| Crystal | Method | Remark | Result |
|---|---|---|---|
| BeLa gate on a-SiO₂ | r²SCAN | a learned potential made the glass | effective gate work function φm,eff 3.30 eV; separated-electrode WF 2.65 eV; unrelaxed W_sep 2.92 J/m^2 |
| Sb3Ta on amorphous HfO2 | r²SCAN | a learned potential made the glass; this method failed a lab check: effective work function on HfO₂ | effective gate work function φm,eff 4.55 eV |
| HfNi on amorphous ZrO2 | r²SCAN | a learned potential made the glass; this method failed a lab check: effective work function on HfO₂ | effective gate work function φm,eff 3.71 eV |
| AuBa on amorphous HfSiO4 | r²SCAN | a learned potential made the glass; this method failed a lab check: effective work function on HfO₂ | effective gate work function φm,eff 3.55 eV |
| PtTi on amorphous HfSiO4 | r²SCAN | a learned potential made the glass; this method failed a lab check: effective work function on HfO₂ | effective gate work function φm,eff 4.04 eV |
| TiN gate on a-HfSiO₄ | r²SCAN | a learned potential made the glass; this method failed a lab check: effective work function on HfO₂ | effective gate work function φm,eff 3.86 eV |
| PtTa gate on a-ZrO₂ | r²SCAN | a learned potential made the glass; this method failed a lab check: effective work function on HfO₂ | effective gate work function φm,eff 4.17 eV |
| Sb₃Ti gate on a-HfO₂ | r²SCAN | a learned potential made the glass; this method failed a lab check: effective work function on HfO₂ | effective gate work function φm,eff 4.27 eV |
| Pt₃Al gate on a-SiO₂ | r²SCAN | a learned potential made the glass | effective gate work function φm,eff 4.84 eV; separated-electrode WF 5.13 eV; unrelaxed W_sep 0.465 J/m^2 |
| AlBe on amorphous ZrO2 | r²SCAN | a learned potential made the glass; this method failed a lab check: effective work function on HfO₂ | effective gate work function φm,eff 3.64 eV |
| Ti₃Zr gate on a-Al₂O₃ | r²SCAN | a learned potential made the glass; this method failed a lab check: effective work function on HfO₂ | effective gate work function φm,eff 3.60 eV |